First-principles data

1. TaTiSn2O6 (Pmm2, No. 25): r2SCAN (remark: doubtful) maximum first-shell bond length around tantalum 2.269 Å
2. Zn2Ta (Cmmm, No. 65), +0.8% uniaxial strain along [001]: PBEsol maximum first-shell bond length around tantalum 2.837 Å, average transverse strain -0.256 %
3. KLiTa2O6 (Pmm2), -1.6% uniaxial strain along [010]: PBE maximum first-shell bond length around tantalum 2.210 Å, average transverse strain 0.465 %
4. TiNb2TaO8 (Pm), +0.8% biaxial strain in the (010) plane: r2SCAN maximum first-shell bond length around tantalum 2.026 Å, strain along the (010) plane normal -0.665 %
5. TaNbN2 (C2/m), at 1.5 GPa: r2SCAN maximum first-shell bond length around tantalum 2.248 Å, ΔV/V_0 -0.475 %
6. TaWN2 (Pmm2), +2% biaxial strain in the (010) plane: PBE maximum first-shell bond length around tantalum 2.261 Å, strain along the (010) plane normal -1.150 %
7. TaNbP2 (Imm2), -2% biaxial strain in the (001) plane: PBE maximum first-shell bond length around tantalum 2.528 Å, strain along the (001) plane normal 2.036 %
8. Ta5NbC6 (Pmmm), +1.5% biaxial strain in the (001) plane: PBEsol maximum first-shell bond length around tantalum 2.255 Å, strain along the (001) plane normal -0.886 %
9. ordered Ta0.25Nb0.75P (Pmm2, No. 25), +2.4% biaxial strain in the (010) plane: r2SCAN maximum first-shell bond length around tantalum 2.557 Å, strain along the (010) plane normal -1.841 %
10. Al4Mo6Nb5Ta (C2, No. 5), +1.2% biaxial strain in the (001) plane: r2SCAN maximum first-shell bond length around tantalum 3.172 Å, strain along the (001) plane normal -0.717 %
11. HfZr2Ta3N6 (Pmm2), +0.5% biaxial strain in the (010) plane: PBE maximum first-shell bond length around tantalum 2.302 Å, strain along the (010) plane normal -0.213 %
12. Ti3TaSi2Ge2 (Pmmm, No. 47), -1.5% biaxial strain in the (100) plane: PBE maximum first-shell bond length around tantalum 2.919 Å, strain along the (100) plane normal 1.451 %
13. TaVNbCN2 (Amm2), -3% biaxial strain in the (010) plane: r2SCAN maximum first-shell bond length around tantalum 2.155 Å, strain along the (010) plane normal 2.235 %
14. NbTaLu2O8 (Immm, No. 71), +1.2% uniaxial strain along [001]: r2SCAN maximum first-shell bond length around tantalum 2.041 Å, average transverse strain -0.116 %
15. V3TaO8 (Cmmm, No. 65), +0.8% biaxial strain in the (100) plane: PBEsol maximum first-shell bond length around tantalum 1.997 Å, strain along the (100) plane normal -0.294 %
16. Ti4Ta3VC8 (C2/m), +1.2% uniaxial strain along [001]: r2SCAN maximum first-shell bond length around tantalum 2.210 Å, average transverse strain -0.246 %
17. ordered Ta0.6Nb0.4C (C2/m, No. 12), +1% biaxial strain in the (001) plane: PBEsol maximum first-shell bond length around tantalum 2.239 Å, strain along the (001) plane normal -0.526 %
18. TaTiRu2Rh2Co2 (Pmmm): PBEsol maximum first-shell bond length around tantalum 2.684 Å
19. TaAlO4 (C2/m, No. 12), -1% uniaxial strain along [010]: PBE maximum first-shell bond length around tantalum 2.299 Å, average transverse strain 0.267 %
20. TaWSe4 (C2/m), +2% uniaxial strain along [001]: PBE+D3(BJ) maximum first-shell bond length around tantalum 2.603 Å, average transverse strain -0.333 %
21. TaTiSi4 (P21/m, No. 11), +0.5% biaxial strain in the (001) plane: LDA maximum first-shell bond length around tantalum 2.816 Å, strain along the (001) plane normal -0.359 %
22. Ta2W2S5Se3 (Cm), +4.5% biaxial strain in the (100) plane: PBE+D3(BJ) maximum first-shell bond length around tantalum 2.643 Å, strain along the (100) plane normal -1.082 %
23. NbTa2Ge6 (C222, No. 21), +3% biaxial strain in the (010) plane: PBEsol maximum first-shell bond length around tantalum 2.926 Å, strain along the (010) plane normal -1.318 %
24. Ta2HfC3 (Immm, No. 71), -0.5% biaxial strain in the (001) plane: LDA maximum first-shell bond length around tantalum 2.220 Å, strain along the (001) plane normal 0.281 %
25. W3Ta2Ge2Si8 (Fmm2, No. 42), +2% biaxial strain in the (001) plane: r2SCAN maximum first-shell bond length around tantalum 2.723 Å, strain along the (001) plane normal -0.706 %
26. ScTaGa2As2 (F222), +0.5% biaxial strain in the (100) plane: PBEsol maximum first-shell bond length around tantalum 2.932 Å, strain along the (100) plane normal -0.300 %
27. Co3Mo3Ta2 (Amm2, No. 38): PBE maximum first-shell bond length around tantalum 3.147 Å
28. NbTaO5 (P21/m, No. 11), -1.2% uniaxial strain along [010]: PBEsol maximum first-shell bond length around tantalum 2.207 Å, average transverse strain 0.376 %
29. TaHfSi (Amm2, No. 38), -1.5% uniaxial strain along [010]: PBE maximum first-shell bond length around tantalum 2.984 Å, average transverse strain 0.562 %
30. NbTaS5 (Imma, No. 74), at 0.5 GPa: PBE maximum first-shell bond length around tantalum 2.649 Å, ΔV/V_0 -0.668 %
31. Al6Ti2Ta (C222, No. 21), at 10 GPa: r2SCAN maximum first-shell bond length around tantalum 2.814 Å, ΔV/V_0 -7.341 %
32. NbTa2HfO8 (Imm2, No. 44), -1% uniaxial strain along [010]: r2SCAN maximum first-shell bond length around tantalum 2.092 Å, average transverse strain 0.238 %